Calculated properties

PBEsol predicts that a B atom occupying a C lattice site in Si2CO6 (C2) (substituted fraction x = 1/6) has a unit-cell edge length a of 7.616 Å, a unit-cell parameter b of 4.852 Å, a c-axis lattice parameter of 5.091 Å, an average nearest-neighbor distance at the 4-coordinate dopant site of 1.452 Å and a per-atom volume change ΔV/V_0 of 1.228 %.

PBE+D3(BJ) gives a P atom occupying a Se lattice site in MoWS3Se (P3m1) (substituted fraction x = 1/4) a unit-cell edge length a of 3.185 Å, a c-axis lattice parameter of 12.07 Å, an average nearest-neighbor distance at the 3-coordinate dopant site of 2.407 Å and a per-atom volume change ΔV/V_0 of -1.450 %.

LDA gives a Ge atom occupying a Sn lattice site (site 2 of 2) in Sn2NiAg5 (Pmm2) (x_Ge = 25%) a unit-cell edge length a of 4.557 Å, a unit-cell parameter b of 5.669 Å, a c-axis lattice parameter of 5.105 Å, an average nearest-neighbor distance at the 12-coordinate dopant site of 2.799 Å and a per-atom volume change ΔV/V_0 of -0.816 %.

PBE+D3(BJ) gives W8PS11Se4 (P3m1) a unit-cell edge length a of 6.392 Å and a c-axis lattice parameter of 12.11 Å.

r2SCAN gives a Pb atom occupying an Al lattice site (next to 10 Al and 2 Mo) in Al5Mo (C2/c) (substituted fraction x = 1/30) a unit-cell edge length a of 8.567 Å, a unit-cell parameter b of 4.933 Å, a c-axis lattice parameter of 9.245 Å, an average nearest-neighbor distance at the 12-coordinate dopant site of 2.882 Å and a per-atom volume change ΔV/V_0 of 2.220 %.

PBE+D3(BJ) gives a Br atom occupying a S lattice site (site 1 of 4) in ReMo3S8 (Pmm2) (x_Br = 12.5%) a unit-cell edge length a of 3.147 Å, a unit-cell parameter b of 12.36 Å, a c-axis lattice parameter of 5.455 Å, an average nearest-neighbor distance at the 3-coordinate dopant site of 2.660 Å and a per-atom volume change ΔV/V_0 of 2.945 %.

rev-vdW-DF2 gives GeBi4Te7 (P-3m1) a unit-cell edge length a of 4.389 Å and a c-axis lattice parameter of 23.98 Å. Experimentally, GeBi4Te7 (P-3m1) has a = 4.351 Å (trigonal).

PBEsol predicts that W2GeSi3 (Amm2) has a unit-cell edge length a of 4.570 Å, a unit-cell parameter b of 4.574 Å, a c-axis lattice parameter of 7.918 Å, a mass density of 10.53 g/cm3, an average nearest-neighbour interatomic distance of 2.611 Å and a separation of the closest pair of atoms of 2.591 Å.

rVV10 gives a Nb atom occupying a W lattice site in MoWO6 (Pm) (substituted fraction x = 1/4) a unit-cell edge length a of 3.856 Å, a unit-cell parameter b of 3.771 Å, a c-axis lattice parameter of 7.326 Å, an average nearest-neighbor distance at the 5-coordinate dopant site of 1.966 Å and a per-atom volume change ΔV/V_0 of 0.524 %.

PBE gives a Ni atom occupying a Fe lattice site (3-fold site) in Fe2BiScO6 (R3) (substituted fraction x = 1/8) a unit-cell edge length a of 5.410 Å, a c-axis lattice parameter of 13.98 Å, an average nearest-neighbor distance at the 3-coordinate dopant site of 1.987 Å and a per-atom volume change ΔV/V_0 of -0.923 %.

PBE predicts that Pb3ZrTi2O9 (P4mm) has a unit-cell edge length a of 3.916 Å and a c-axis lattice parameter of 14.13 Å.

PBEsol predicts that Ba2MgInSi2 (Pmm2) has a unit-cell edge length a of 4.553 Å, a unit-cell parameter b of 4.936 Å, a c-axis lattice parameter of 7.897 Å, a mass density of 4.397 g/cm3, an average nearest-neighbour interatomic distance of 2.941 Å and an average distance d_avg from Si to the 3 nearest atoms of 2.631 Å.